Computed values

* adsorbate-free Mo(110), Ti atom (in Cl2Ti; bonded to 2 Cl, and to 4 Mo of the surface) of reacted TiCl4 (split into Cl2Ti (on Mo) and 2 × Cl (on Mo)), areal coverage of 0.89 per square nanometer: PBEsol ΔSCF on r2SCAN+rVV10 geometries (remark: not checked against measurements; other products may be lower; less sure for a transition metal in a compound) core-level Ti 2p3/2 binding-energy shift (relative to Ti bonded to 4 Cl in gaseous TiCl4, after adding the adsorbate-free surface's work function) -5.66 eV
* bare TiSi2 (001) substrate (C54 phase), surface Ti atom (bonded to 8 Si, and to Cl of the adsorbate; level with the adsorbate-free surface's top heavy atom; one of 2 alike) beside intact adsorbed SiCl4, areal coverage of 0.64 per square nanometer: PBEsol ΔSCF on r2SCAN+rVV10 geometries (remark: its lab check passed, but had no case like this; the thin slab distorts; the surface is metastable, as it has a lower form; at best metastable, as a reacted form is lower) core-level Ti 2p3/2 binding-energy shift (relative to the substrate's own line) 0.43 eV
* TiO2(101) (anatase, clean surface), surface Ti atom (bonded to 5 O, and to O of the adsorbate; 0.8 Å below the adsorbate-free surface's top heavy atom) beside reacted MoOCl4 (split into Cl3MoO (on O and Ti) and Cl (on Ti)), areal coverage of 0.86 per square nanometer: HSE06 ΔSCF on r2SCAN+rVV10 geometries (remark: its lab check passed, but had no case like this; other products may be lower; less sure for a transition metal in a compound) core-level Ti 2p3/2 binding-energy shift (relative to the substrate's own line) -0.16 eV
* O-terminated TiN(111) (1 ML of O on the sites of the next N layer, with H on one third of the O atoms), surface Ti atom (bonded to 3 O, and to Cl of the adsorbate; 0.6 Å above the adsorbate-free surface's top heavy atom) beside adsorbed atomic Cl, areal coverage of 1.08 per square nanometer: RPBE ΔSCF on r2SCAN+rVV10 geometries (remark: its lab check passed, but had no case like this; an idealized termination; a bond of the surface opens) core-level Ti 2p3/2 binding-energy shift (relative to the substrate's own line) 0.90 eV
* hydroxylated α-Al2O3(0001) (15.3 bridging OH/nm²), Ti atom (bonded to 4 Br, and to 3 O of the surface) of intact adsorbed TiBr4, areal coverage of 0.73 per square nanometer: PBEsol ΔSCF on r2SCAN+rVV10 geometries (remark: not checked against measurements; less sure, as electrons probably drifted into a level that the hole pulls down; less sure for a transition metal in a compound) core-level Ti 2p3/2 binding-energy shift (relative to Ti bonded to 4 Br in gaseous TiBr4) -2.31 eV
* bare Ir(111), Ti atom (bonded to 4 Cl, and to 2 Ir of the surface) of intact adsorbed TiCl4, coverage 0.98 per nm²: r2SCAN ΔSCF on r2SCAN+rVV10 geometries (remark: not checked against measurements; less sure for a transition metal in a compound) core-level Ti 2p3/2 binding-energy shift (relative to Ti bonded to 4 Cl in gaseous TiCl4, after adding the adsorbate-free surface's work function) -4.11 eV, initial-state part of the Ti 2p3/2 shift (relative to Ti bonded to 4 Cl in gaseous TiCl4, after adding the adsorbate-free surface's work function) -0.76 eV, final-state (screening) part of the Ti 2p3/2 shift (relative to Ti bonded to 4 Cl in gaseous TiCl4, after adding the adsorbate-free surface's work function) -3.35 eV
* gaseous tetraisopropoxotitanium (Ti(OiPr)4), Ti atom (bonded to 4 O), isolated-molecule calculation: PBEsol ΔSCF on r2SCAN+rVV10 geometries (remark: less sure for a transition metal in a compound) core-level Ti 2p3/2 binding-energy shift (relative to Ti bonded to 4 Cl in gaseous TiCl4) -2.58 eV
* bare tetragonal SrTiO3(001), TiO2-ended, surface Ti atom (bonded to 5 O; 0.1 Å below the surface's top heavy atom; one of 8 alike): PBEsol ΔSCF on r2SCAN+rVV10 geometries (remark: its lab check passed, but had no case like this; the real surface's full reconstruction is left out; less sure for a transition metal in a compound) core-level Ti 2p3/2 binding-energy shift (relative to the substrate's own line) -0.25 eV
* clean Si(100)-p(2×2) with buckled dimers, Ti atom (bonded to 4 N, and to 2 Si of the surface) of intact adsorbed Ti(NMe2)4, areal coverage of 0.85 per square nanometer: r2SCAN ΔSCF on r2SCAN+rVV10 geometries (remark: not checked against measurements; partly dissociated, with a bond stretched by over 18%; less sure, as electrons probably drifted into a level that the hole pulls down; less sure for a transition metal in a compound) core-level Ti 2p3/2 binding-energy shift (relative to Ti bonded to 4 N in gaseous Ti(NMe2)4) 0.12 eV, final-state (screening) part of the Ti 2p3/2 shift (relative to Ti bonded to 4 N in gaseous Ti(NMe2)4) -2.76 eV
* (101) surface of α-cristobalite SiO2 with a single-silanol density of 4.9 nm⁻², Ti atom (bonded to 4 O, and to O of the surface) of intact adsorbed Ti(OEt)4, areal coverage of 0.61 per square nanometer: PBEsol ΔSCF on r2SCAN+rVV10 geometries (remark: not checked against measurements; less sure for a transition metal in a compound) core-level Ti 2p3/2 binding-energy shift (relative to Ti bonded to 4 O in gaseous Ti(OEt)4) 0.12 eV
* adsorbate-free Rh(111), Ti atom (bonded to 4 Cl, and to Rh of the surface) of intact adsorbed TiCl4, areal coverage of 1.01 per square nanometer: RPBE ΔSCF on r2SCAN+rVV10 geometries (remark: not checked against measurements; less sure for a transition metal in a compound) core-level Ti 2p3/2 binding-energy shift (relative to Ti bonded to 4 Cl in gaseous TiCl4, after adding the adsorbate-free surface's work function) -4.80 eV
* (2×2)-O_hcp/Ru(0001) at θ_O = 0.25, Ti atom (in Cl3Ti; bonded to 3 Cl, and to 2 O and Ru of the surface) of reacted TiCl4 (split into Cl3Ti (on O and Ru) and Cl (on Ru)), areal coverage of 0.99 per square nanometer: RPBE ΔSCF on r2SCAN+rVV10 geometries (remark: not checked against measurements; other products may be lower; less sure for a transition metal in a compound) core-level Ti 2p3/2 binding-energy shift (relative to Ti bonded to 4 Cl in gaseous TiCl4, after adding the adsorbate-free surface's work function) -4.12 eV